| Crystal | Symmetry | System | Functional | Computed minimum direct energy gap [eV] |
|---|---|---|---|---|
| C₁₄H₂₄Ge₂ | No. 12 | at 4 gigapascals | HSE06+D3 | 5.531 |